Computed values

An O atom (neighbours Ga at 1.88 Å (which has 4 O), Zn at 1.99 Å (4 O), Zn at 2.00 Å (4 O), In at 2.48 Å (5 O); 2.78 Å from the defect) at an O vacancy (charge +1; the missing O was bonded to 2 In and 2 Zn; nearest metals Zn at 1.8 Å, In at 2.0 Å, Zn at 2.1 Å, In at 2.4 Å and Ga at 3.4 Å) in InGaZnO4 quenched into the amorphous state at 270 K ps⁻¹ was studied in LAK on r²SCAN geometries (remark: not checked against measurements; a learned potential made the glass; it may ionize in a larger cell; this form is never the stable one in HSE06), where its isotropic ¹⁷O hyperfine coupling equals -82.0 MHz, its principal ¹⁷O hyperfine value (smallest in size) equals -76.0 MHz, its principal ¹⁷O hyperfine value (middle in size) equals -76.0 MHz and its principal ¹⁷O hyperfine value (largest in size) equals -95.0 MHz.